First-principles data

compound & symmetry & system & method & average volume per atom [Å³ per atom] \\
\hline
Al$_5$P$_4$Sb & I-4, #82 & (001) biaxial strain, ε = -3% & DFT-PBEsol & 21.3 \\